r2SCAN on HSE06 geometries gives the lanthanum–tantalum complex (La_Zr–Ta_Zr) in m-zirconium dioxide (charge +1, spin 1/2, about C1 symmetry, nucleus: Zr with 7 O at 2.01 to 2.71 Å, 2.71 Å from the atom with the most spin) (remark: hardly checked against measurements for such a metal; a lower, rearranged state exists; the isotropic part is numerically unsure by about 3 MHz; the isotropic part lacks core polarization; in a test radical the isotropic part was over 25% off the all-electron value) an isotropic hyperfine parameter a for zirconium-91 of 7.38 MHz.